Fe2Co5 (C2/m) by r2SCAN meta-GGA -> 3d-projected electron count per Fe site in the occupied bands 6.7, DOS-weighted average of E − EF over occupied Fe 3d states -3.36 eV, 3d-projected electron count per Co site in the occupied bands 7.7, DOS-weighted average of E − EF over occupied Co 3d states -3.13 eV
tetragonal Y4Si2O7S3 (No. 141) by r2SCAN meta-GGA -> 3p-projected electron count per S site in the occupied bands 4.8, occupied S 3p band centre relative to the VBM -1.67 eV
monoclinic GaV2O5 (No. 15) by r2SCAN+U -> 4s-projected electron count per Ga site in the occupied bands 0.4, occupied Ga 4s band centre relative to the VBM -7.48 eV, 4p-projected electron count per Ga site in the occupied bands 0.7, occupied Ga 4p band centre relative to the VBM -5.25 eV, 3d-projected electron count per V site in the occupied bands 3.0, occupied V 3d band centre relative to the VBM -2.93 eV
monoclinic Ta3PtN (No. 11) by r2SCAN meta-GGA -> 5d-projected electron count per Ta site in the occupied bands 3.8, DOS-weighted average of E − EF over occupied Ta 5d states -2.94 eV, 5d-projected electron count per Pt site in the occupied bands 8.8, DOS-weighted average of E − EF over occupied Pt 5d states -4.14 eV, 2p-projected electron count per N site in the occupied bands 4.1, DOS-weighted average of E − EF over occupied N 2p states -6.64 eV
monoclinic Tl2PuSnS4 (No. 10) by r2SCAN+rVV10 -> 6s-projected electron count per Tl site in the occupied bands 1.9, DOS-weighted average of E − EF over occupied Tl 6s states -4.92 eV, 6p-projected electron count per Tl site in the occupied bands 0.9, 6d-projected electron count per Pu site in the occupied bands 2.3, 5f-projected electron count per Pu site in the occupied bands 5.2, DOS-weighted average of E − EF over occupied Pu 5f states -1.73 eV
trigonal Ba3Pd4Bi2Sb2 (No. 164) by r2SCAN+rVV10 -> 5p-projected electron count per Ba site in the occupied bands 6.0, DOS-weighted average of E − EF over occupied Ba 5p states -13.52 eV, 4d-projected electron count per Pd site in the occupied bands 9.4, DOS-weighted average of E − EF over occupied Pd 4d states -2.85 eV, 6s-projected electron count per Bi site in the occupied bands 1.8, DOS-weighted average of E − EF over occupied Bi 6s states -11.31 eV
monoclinic PbCu2(TeO3)2Cl2 (No. 4) by r2SCAN+U -> 6s-projected electron count per Pb site in the occupied bands 1.9, occupied Pb 6s band centre relative to the VBM -5.57 eV, 6p-projected electron count per Pb site in the occupied bands 0.9, occupied Pb 6p band centre relative to the VBM -3.00 eV, 3d-projected electron count per Cu site in the occupied bands 9.2, occupied Cu 3d band centre relative to the VBM -3.48 eV
orthorhombic Y6Zn2Bi (No. 71) by r2SCAN meta-GGA -> 4d-projected electron count per Y site in the occupied bands 2.2, DOS-weighted average of E − EF over occupied Y 4d states -1.33 eV, 3d-projected electron count per Zn site in the occupied bands 9.9, DOS-weighted average of E − EF over occupied Zn 3d states -7.17 eV, 6s-projected electron count per Bi site in the occupied bands 1.6, DOS-weighted average of E − EF over occupied Bi 6s states -11.51 eV
rhombohedral Ti2PTe2 (No. 166) by r2SCAN+rVV10 -> 5p-projected electron count per Te site in the occupied bands 4.3, DOS-weighted average of E − EF over occupied Te 5p states -2.71 eV
triclinic Rb2U3O8(SeO3)2 (No. 2) by r2SCAN meta-GGA -> 4p-projected electron count per Rb site in the occupied bands 6.0, occupied Rb 4p band centre relative to the VBM -8.71 eV, 6d-projected electron count per U site in the occupied bands 1.7, occupied U 6d band centre relative to the VBM -3.35 eV, 5f-projected electron count per U site in the occupied bands 2.6, occupied U 5f band centre relative to the VBM -1.87 eV
hexagonal ZrCu2 (No. 191) by r2SCAN meta-GGA -> 4d-projected electron count per Zr site in the occupied bands 3.4, DOS-weighted average of E − EF over occupied Zr 4d states -2.17 eV, 3d-projected electron count per Cu site in the occupied bands 9.7, DOS-weighted average of E − EF over occupied Cu 3d states -3.28 eV
monoclinic K2ScUSe4 (No. 10) by r2SCAN+rVV10 -> 4p-projected electron count per Se site in the occupied bands 4.8, DOS-weighted average of E − EF over occupied Se 4p states -3.69 eV